Calculated properties

r²SCAN run on RbCN (Pmmn) finished: lowest optical phonon at the zone centre (negative if imaginary) = 37.99 cm⁻¹, mean electronic relative permittivity = 2.017, long-wavelength refractive index (mean over directions) = 1.420
LDA run on Mo2CrS2Se4 (P3m1) (remark: not the ground state; doubtful) finished: lowest optical phonon at the zone centre (negative if imaginary) = 10.92 cm⁻¹